Computed values

We ran PBEsol at r2SCAN's lattice on B on Al's site next to a vacancy of N in wurtzite AlN [P63mc] (charge +3, Cs symmetry, local vibrational mode: the 2nd highest of 2) (remark: may lie within the host's longitudinal optical band) and found that its harmonic vibrational frequency is 968 cm-1.

When the band of the C-C stretch of CH2 bonded to C and Si (mixed with the rock of CH3 bonded to C; the higher in wavenumber of 2 such; one mode per cell) at the reacting site after the step N-H* + Si(nPr)Cl3 → N-Si(nPr)Cl2* + HCl on (0001) surface of β-Si3N4 bearing 6.0 NH2 and 6.0 NH per square nanometer (1.5 nm² supercell) is calculated with DFT (PBEsol) (remark: such values missed their lab check in r2SCAN+rVV10; the product may have lower forms), the harmonic frequency is 1067 cm-1.

We ran rev-vdW-DF2 on the band of the bend of OH bonded to Sn (the lower in wavenumber of 2 such; 2 modes per cell) at the reacting site before the step Sn-O-H* + HfCl4 → Sn-O-HfCl3* + HCl (earlier: SnCl4 binds at O-H and loses Cl as HCl, then H2O replaces the grafted group's Cl with OH, releasing HCl (three times)) on α-cristobalite SiO2(101) with a single-silanol density of 4.9 nm⁻² (1.6 nm² supercell) (remark: such values missed their lab check in r2SCAN+rVV10) and found that its intensity-weighted ⟨ν̃_harm⟩ is 869 cm-1.

When the band of the wag of GeH2 bonded to two Ge (one mode per cell) at the reacting site after the step Ge2H6(g) → Ge2H5* + H* (at the two atoms of one dimer (bare Ge and bare Ge)) on otherwise H-covered Si(001)-2×1 (2.4 nm² cell) is calculated with DFT (PBEsol) (remark: the product may have lower forms), the harmonic frequency is 577 cm-1.

We ran DFT (PBEsol) on the band of the antisymmetric stretch of H bonded to Mo and Si (mixed with the symmetric stretch of H bonded to Mo and Si; 2 modes per cell) at the reacting site before the step Cl* + SiH3* → SiH3Cl (earlier: SiH3Cl dissociates at its bond to Cl) on pristine Mo(110) slab (1.1 nm² supercell) (remark: such values missed their lab check in r2SCAN+rVV10) and found that its intensity-weighted ⟨ν̃_harm⟩ is 934 cm-1.

We ran DFT (PBEsol) on the band of the bend of CH bonded to two C and Ru (mixed with the C-C stretch of CH bonded to two C and Ru; the highest in wavenumber of 6 such; 2 modes per cell) at the reacting site after the step RuCp2 → Ru(C5H5)* + C5H5* on Ir(111) with fcc-site O at one-quarter-monolayer coverage in a (2×2) arrangement (1.0 nm² supercell) (remark: such values missed their lab check in r2SCAN+rVV10; the product may have lower forms) and found that its intensity-weighted ⟨ν̃_harm⟩ is 1393 cm-1.

When the band of the in-plane vibration of H bonded to three Ru (the lower in wavenumber of 2 such; 2 modes per cell) at the reacting site after the step SiH2* → SiH* + H* (earlier: SiH4 dissociates at its bond to H, then the fragment gives H to the face) on pristine Ru(0001) slab (1.0 nm² supercell) is calculated with rev-vdW-DF2 (remark: such values missed their lab check in r2SCAN+rVV10; one H had left the Si atom beforehand, which the equation doesn't show; the product may have lower forms), the intensity-weighted ⟨ν̃_harm⟩ is 716 cm-1.

We ran r2SCAN+rVV10 on the band of the antisymmetric Hf-Cl stretch of Cl bonded to Hf (one mode per cell) at the reacting site after the step O-H* + O-HfCl3* → (O)2HfCl2* + HCl (earlier: HfCl4 binds at O-H and loses Cl as HCl) on amorphous InGaZnO4 surface with 6.9 OH groups per nm² (1.2 nm² supercell) (remark: such values missed their lab check in r2SCAN+rVV10; one small patch, and a learned potential made the glass; the product may have lower forms) and found that its harmonic frequency is 376 cm-1 and its harmonic frequency of the deuterated isotopologue (D replacing H) is 376 cm-1.